Calculations on a Sb-for-Mn substitution (Sb_Mn) (next to 8 Mn) in Heusler-type trimanganese silicide (1 of 24 replaced) with r2SCAN (remark: doubtful: the cells may be in different spin or electronic states, so their differences needn't come from the stated change) yield an energy of substitution of -0.04 eV.
Calculations on Al substituting for Hg (site 2 of 2) in Cd4Hg2Se5Te [P3m1] (1 in 6) with HSE06 yield a calculated E_LUMO − E_HOMO of 0.000 eV.
With EAM (force field), we obtain for Co5Ta [Cmmm, No. 65] a bulk modulus B of 197 GPa.
With MACE-MPA-0 (machine-learned potential), we obtain for a neutral Pd vacancy (site 1 of 3) in FePd3 [I4/mmm] (32-atom cell, Pd-rich) a ΔE_f of 1.41 eV.
Calculations on a Sb-for-Zr substitution (Sb_Zr) (6-fold site) in hexagonal zirconium monoxide [P-62m, No. 189] (Sb doping level: 16.7%) with HSE06 yield a density of states within about 0.4 eV of the Fermi energy of 0.225 states/eV per atom.
With OFR2, we obtain for Ir substituting for Si in 1T-SiTe2 [P-3m1] (1 in 9) a density of states within about 0.4 eV of the Fermi energy of 0.407 states/eV per atom.
Calculations on the neutral Ti vacancy (V_Ti) (site 2 of 2) in Nb3TaTi4C8 [C2/m, No. 12] (48-atom supercell) with HSE06 yield a density of states within about 0.4 eV of the Fermi energy of 0.212 states/eV per atom.
Calculations on a Cd-for-Cu substitution (Cd_Cu) in CuNi3O [Pm-3m, No. 221] (1 of 8 replaced) with PBEsol+DMFT yield a maximum long-time d-shell magnetic moment in the paramagnetic phase of 0.243 μ_B and a maximum instantaneous local moment of a d shell of 1.017 μ_B.
Calculations on a film, in (0001) orientation, of Sn3Ni2 (ca. 12 Å thick, outermost tin exchanged for aluminum) with PBEsol (remark: doubtful) yield a density of states within about 0.2 eV of the Fermi energy of 0.473 states/eV per atom.
Calculations on Cr substituting for Mo (next to 9 Mo, 2 Ta and 3 Ti) in Ti3TaMo8 [Immm] (1 in 24) with PBEsol yield an energy of substitution of 0.46 eV.
With PET-OMat-S (machine-learned potential), we obtain for RuV2Ta [F-43m, No. 216] a ΔH_f of -0.24 eV atom⁻¹.
Calculations on a P-for-O substitution (P_O) in scheelite-type yttrium orthovanadate (1 of 16 replaced) with PBEsol yield a total spin moment per cell of 1 μ_B and a maximum local spin moment of 0.312 μ_B.
With HSE06, we obtain for the neutral S vacancy (V_S) (site 1 of 2) in Sn4AsSeS2 [P2/m, No. 10] (32-atom simulation cell, with respect to the elemental phases) (remark: doubtful: it includes the strain energy of another functional's geometry) a ΔE_f of 1.03 eV.
With PBEsol, we obtain for Zn substituting for Li in FrLiWO4 [I-4] (1 in 4) a calculated largest eigenvalue gap in the neighborhood of the Fermi level of 4.285 eV and a calculated E_LUMO − E_HOMO of 0.000 eV.
With AM05, we obtain for a (100) slab of PdKCsH4 [I-4m2, No. 119] (6.1 Å thick film) a calculated band gap E_g of 3.15 eV.
With HSE06, we obtain for PdLaMgSi2 [I-4m2, No. 119] a density of states within about 0.2 eV of the Fermi energy of 0.207 states/eV per atom.
With MACE-MPA-0 (machine-learned potential), we obtain for the neutral La vacancy (V_La) in Sn3La3Ca2 [P6_3/mcm, No. 193] (32-atom simulation cell, with respect to the elemental phases) a ΔE_f of 2.24 eV.
Calculations on a two-dimensional structure of bulk Janus 2H-MoSSe (1-layer) with rev-vdW-DF2 yield a calculated minimum vertical band gap of 1.634 eV.
With r2SCAN+rVV10, we obtain for the neutral O vacancy (V_O) in Pb2SrO2Cl2 [C2/m, No. 12] (28-atom simulation cell, with respect to the elemental phases) a ΔE_f of 4.13 eV.
Calculations on a Sb-for-Se substitution (Sb_Se) (site 1 of 2) in Hf5S6Se4 [C2/m, No. 12] (1 of 12 replaced) with PET-OMAD-S+D3(BJ) (machine-learned potential) yield an energy of substitution of 2.55 eV.
With HISS, we obtain for the (311) surface of ScRh3 [Pm-3m] (5.8 Å film) a vacuum work function of 3.95 eV.
With LDA, we obtain for a (100) slab of In2Cu2Sb [C2/m, No. 12] (12.8 Å thick film) a density of states within about 0.2 eV of the Fermi energy of 0.458 states/eV per atom.
Calculations on a Nb-for-Hf substitution (Nb_Hf) (12-fold site) in Hf6GeAs2 [P31m, No. 157] (1 of 18 replaced) with HSE06 yield a density of states within about 0.4 eV of the Fermi energy of 0.383 states/eV per atom.
With PET-OMAD-S (machine-learned potential), we obtain for Hg4CdS5 [I-4, No. 82] a ΔH_f of -0.28 eV atom⁻¹.